DFT results

According to B2GP-PLYP-D3(BJ)//ωB97X-D3(BJ), the gas-phase dissociative ionization e⁻ + Ti(OMe)3 → Ti(OMe)2⁺ + OCH3 + 2 e⁻ (remark: not checked against measurements) has a reaction threshold energy from thermochemistry at 0 K of 10.98 eV. At the harmonic transition-state theory on r2SCAN+rVV10//rev-vdW-DF2 level, the reaction Cu(hfac)2* → Cu(hfac)* + hfac* on Al-terminated θ-CuAl2(001) precovered with 0.5 hfac per nm² (1.83 nm² cell, hfac: hexafluoroacetylacetonate) (remark: the same calculation in rev-vdW-DF2 missed its lab check on clean surfaces' barriers; an adsorbed state may be short-lived; it may split as it lands; the surface itself rearranges; no saddle was found on the path; may be too fast, as any rise to the separated fragments isn't counted) shows a log10 kf(200 °C) in s⁻¹ of 12.7, a log10 kf(300 °C) in s⁻¹ of 12.9 and a log10 kf(400 °C) in s⁻¹ of 13.0. At the HSE06 on r2SCAN geometries level, a Zn atom (bonded to 3 O; 3.36 Å from the defect) at interstitial H (charge +1; as a hydroxyl; nearest metals Zn at 2.3 Å, Zn at 2.4 Å, Zn at 2.5 Å, Zn at 2.7 Å and Zn at 2.7 Å) in amorphous Ga-Zn oxide (Ga:Zn = 1:5) (remark: such values missed their lab check; a learned potential made the glass; includes a lasting rearrangement of the glass) shows a nuclear quadrupole coupling constant C_Q of ⁶⁷Zn of 53.6 MHz. At the dielectric-dependent r2SCAN hybrid on r2SCAN geometries level, 90° Shockley partials in CdTe (cadmium telluride) (No. 216) (b = 1/6⟨112⟩, line direction ⟨110⟩, slip plane (111), lowest-energy core found, periodic dislocation dipole, core separation 21 Å) (remark: the same calculation in HSE06 missed its lab check; the cell has little or no gap, so it may not be converged) shows a highest occupied electronic state of the two cores, referenced to the bulk valence band edge (bulk Eg = 1.82 eV) of 1.14 eV and a lowest unoccupied level relative to the bulk VBM (over both cores, bulk band gap 1.82 eV) of 1.64 eV.